{"compound": "BaNNaNbO5Ta", "space_group": "P4mm", "method": "DD-r2SCANH with spin-orbit coupling", "difference between the lowest direct and fundamental band gaps (E_dir − E_g) in DD-r2SCANH [eV]": 0.96}
{"compound": "Na3SnCl7", "space_group": "Cm", "method": "DD-r2SCANH with spin-orbit coupling", "difference between the lowest direct and fundamental band gaps (E_dir − E_g) in DD-r2SCANH [eV]": 0.01}
{"compound": "BiNbO4", "space_group": "P2/c", "method": "DD-r2SCANH with spin-orbit coupling", "difference between the lowest direct and fundamental band gaps (E_dir − E_g) in DD-r2SCANH [eV]": 0.00}
{"compound": "cubic GaN", "method": "DD-r2SCANH with spin-orbit coupling", "difference between the lowest direct and fundamental band gaps (E_dir − E_g) in DD-r2SCANH [eV]": 0.00}
{"compound": "F2MoNaO4Sb", "space_group": "P-421m", "method": "DD-r2SCANH with spin-orbit coupling", "difference between the lowest direct and fundamental band gaps (E_dir − E_g) in DD-r2SCANH [eV]": 0.30}
{"compound": "Ca3Ti2O7", "space_group": "Pnma", "method": "DD-r2SCANH", "difference between the lowest direct and fundamental band gaps (E_dir − E_g) in DD-r2SCANH [eV]": 0.05}
{"compound": "O8SnZr3", "space_group": "I-42m", "method": "DD-r2SCANH with spin-orbit coupling", "difference between the lowest direct and fundamental band gaps (E_dir − E_g) in DD-r2SCANH [eV]": 0.08}
{"compound": "LiAg2SbSeS3", "space_group": "Pmn21", "method": "DD-r2SCANH with spin-orbit coupling", "difference between the lowest direct and fundamental band gaps (E_dir − E_g) in DD-r2SCANH [eV]": 0.00}
{"compound": "MoTeSe", "space_group": "P63mc", "method": "DD-r2SCANH with spin-orbit coupling", "difference between the lowest direct and fundamental band gaps (E_dir − E_g) in DD-r2SCANH [eV]": 0.39}
{"compound": "PbGe2O6", "space_group": "P-31m", "method": "DD-r2SCANH with spin-orbit coupling", "difference between the lowest direct and fundamental band gaps (E_dir − E_g) in DD-r2SCANH [eV]": 0.08}
{"compound": "BeCu2O2", "space_group": "I41/acd", "method": "DD-r2SCANH with spin-orbit coupling", "difference between the lowest direct and fundamental band gaps (E_dir − E_g) in DD-r2SCANH [eV]": 0.13}
{"compound": "KAsTeS", "space_group": "Cc", "method": "DD-r2SCANH with spin-orbit coupling", "difference between the lowest direct and fundamental band gaps (E_dir − E_g) in DD-r2SCANH [eV]": 0.00}